Task: estimate the r2SCAN result for rhombohedral intermetallic Mg3CuZn8 (R3m, rhombohedral).
Answer: real part of the dielectric function at 633 nm -23 and Im(ε) at 633 nm 45

Q: What does r2SCAN give for Ca3PtAl3Ge2 (P-62m)?
A: The real part of the dielectric function at 633 nm is 6.8 and the Im(ε) at 633 nm is 19.

Q: What does r2SCAN give for hexagonal intermetallic Ag2Zn (P-62m, hexagonal)?
A: The real part of the dielectric function at 633 nm is -16 and the Im(ε) at 633 nm is 18.

Q: What does r2SCAN give for hexagonal intermetallic HfZr6Ti2 (P6/mmm, hexagonal)?
A: The real part of the dielectric function at 633 nm is 4.9 and the Im(ε) at 633 nm is 25.

Q: What does r2SCAN give for tetragonal SrNb5O8 (strontium niobium oxide) (P4/m, tetragonal)?
A: The real part of the dielectric function at 633 nm is 11 and the Im(ε) at 633 nm is 11.

Task: estimate the r2SCAN result for monoclinic intermetallic BaMg9Au3 (C2/m, monoclinic).
Answer: real part of the dielectric function at 633 nm -16 and Im(ε) at 633 nm 16

Task: estimate the r2SCAN+rVV10 result for rhombohedral ZnScTe (zinc scandium telluride) (R-3m, rhombohedral).
Answer: real part of the dielectric function at 633 nm 10 and Im(ε) at 633 nm 7.8

Task: estimate the r2SCAN result for tetragonal PdYBC (P4/nmm, tetragonal).
Answer: real part of the dielectric function at 633 nm 7.7 and Im(ε) at 633 nm 14

Q: What does r2SCAN give for tetragonal Cu6TiVSe8 (copper titanium vanadium selenide) (P-4m2, tetragonal)?
A: The real part of the dielectric function at 633 nm is 10 and the Im(ε) at 633 nm is 4.9.

Q: What does r2SCAN give for orthorhombic TbVB4 (terbium vanadium boride) (Pbam, orthorhombic)?
A: The real part of the dielectric function at 633 nm is 5.8 and the Im(ε) at 633 nm is 17.

Task: estimate the r2SCAN result for tetragonal intermetallic CoIr (I4_1/amd, tetragonal).
Answer: real part of the dielectric function at 633 nm -1.3 and Im(ε) at 633 nm 36

Q: What does r2SCAN give for tetragonal intermetallic Mg3Rh2 (I4/mmm, tetragonal)?
A: The real part of the dielectric function at 633 nm is -5.0 and the Im(ε) at 633 nm is 13.

Q: What does r2SCAN give for tetragonal Ca2Ni3AlP4 (calcium nickel aluminum phosphide) (P-4m2, tetragonal)?
A: The real part of the dielectric function at 633 nm is 6.5 and the Im(ε) at 633 nm is 10.

Q: What does r2SCAN give for tetragonal intermetallic Zr2InGa2 (P4/mbm, tetragonal)?
A: The real part of the dielectric function at 633 nm is 7.4 and the Im(ε) at 633 nm is 21.

Task: estimate the r2SCAN result for La2Zn7Ga (P-4m2).
Answer: real part of the dielectric function at 633 nm -4.1 and Im(ε) at 633 nm 18

Q: What does r2SCAN give for tetragonal intermetallic MgIrSn4 (I4/mcm, tetragonal)?
A: The real part of the dielectric function at 633 nm is 2.8 and the Im(ε) at 633 nm is 26.

Q: What does r2SCAN+U give for tetragonal MnNbO4 (manganese niobium oxide) (I-4m2, tetragonal)?
A: The real part of the dielectric function at 633 nm is 3.7 and the Im(ε) at 633 nm is 2.9.

Q: What does r2SCAN give for SrNiCuSi (P-3m1)?
A: The real part of the dielectric function at 633 nm is -3.7 and the Im(ε) at 633 nm is 13.

Q: What does r2SCAN give for La3Pt8Ga (R3m)?
A: The real part of the dielectric function at 633 nm is 7.7 and the Im(ε) at 633 nm is 23.

Task: estimate the r2SCAN result for cubic intermetallic Ca2PdCu (Fm-3m, cubic).
Answer: real part of the dielectric function at 633 nm -13 and Im(ε) at 633 nm 8.1

Q: What does r2SCAN give for tetragonal intermetallic Y3Cu2In (P4/mmm, tetragonal)?
A: The real part of the dielectric function at 633 nm is 0.71 and the Im(ε) at 633 nm is 14.

Q: What does r2SCAN give for tetragonal intermetallic La2PdGa8 (P4/mmm, tetragonal)?
A: The real part of the dielectric function at 633 nm is -11 and the Im(ε) at 633 nm is 31.

Q: What does r2SCAN give for monoclinic Au8Al2Ge (gold aluminum germanide) (C2/m, monoclinic)?
A: The real part of the dielectric function at 633 nm is -21 and the Im(ε) at 633 nm is 21.

Task: estimate the r2SCAN result for hexagonal intermetallic BaCa2Ag6 (P6/mmm, hexagonal).
Answer: real part of the dielectric function at 633 nm -10 and Im(ε) at 633 nm 11

Task: estimate the r2SCAN result for CrB-type YGe (Cmcm, orthorhombic).
Answer: real part of the dielectric function at 633 nm 7.7 and Im(ε) at 633 nm 11

Task: estimate the r2SCAN result for hexagonal intermetallic Nb6CrGa2 (P-62m, hexagonal).
Answer: real part of the dielectric function at 633 nm 0.60 and Im(ε) at 633 nm 25

Task: estimate the r2SCAN result for tetragonal intermetallic Ta2MoPd (P4/mmm, tetragonal).
Answer: real part of the dielectric function at 633 nm 8.6 and Im(ε) at 633 nm 25

Task: estimate the r2SCAN result for monoclinic intermetallic Au3InSn (P2_1/m, monoclinic).
Answer: real part of the dielectric function at 633 nm -18 and Im(ε) at 633 nm 19

Task: estimate the r2SCAN result for tetragonal Sr2MgAg3As4 (strontium magnesium silver arsenide) (P-4m2, tetragonal).
Answer: real part of the dielectric function at 633 nm 9.9 and Im(ε) at 633 nm 5.3

Q: What does r2SCAN give for orthorhombic intermetallic BaCaPtGa (Amm2, orthorhombic)?
A: The real part of the dielectric function at 633 nm is -2.1 and the Im(ε) at 633 nm is 14.

Q: What does r2SCAN+rVV10 give for tetragonal Sc4BiSb3 (scandium bismuth antimonide) (I4/mmm, tetragonal)?
A: The real part of the dielectric function at 633 nm is 8.2 and the Im(ε) at 633 nm is 16.

Q: What does r2SCAN give for monoclinic intermetallic La4Ru2Ag5 (P2/m, monoclinic)?
A: The real part of the dielectric function at 633 nm is -1.8 and the Im(ε) at 633 nm is 20.